First-principles data

| Crystal | Case | Method | Remark | Transition level below conduction band (+1/-1) [eV] |
|---|---|---|---|---|
| F on O's site in amorphous InGaZnO4 of low density (5.24 g/cm³) | at an O site originally bonded to Ga at 1.83 Å, Zn at 1.98 Å, In at 2.05 Å | DD-PBE0 | a learned potential made the glass; not checked against measurements; one site in one model; includes a lasting rearrangement of the glass | 0.30 |